{"compound": "non-crystalline Ga-Zn oxide of metal composition Ga:Zn = 1:1", "system": "Ga atom (bonded to 4 O at 1.83 to 1.92 Å) (the higher in coupling of 2 such), quenched structure 2, no defects", "method": "r2SCAN", "remark": "such values missed their lab check; a learned potential made the glass", "⁷¹Ga quadrupolar coupling constant C_Q [MHz]": 18.6, "quadrupolar asymmetry parameter ηQ": 0.53}
{"compound": "non-crystalline In-Ga oxide of metal composition In:Ga = 1:2", "system": "Ga atom (bonded to 4 O at 1.80 to 1.92 Å), quenched structure 2, no defects", "method": "r²SCAN with semicore states", "remark": "such values missed their lab check; a learned potential made the glass", "⁷¹Ga quadrupolar coupling constant C_Q [MHz]": -20.6}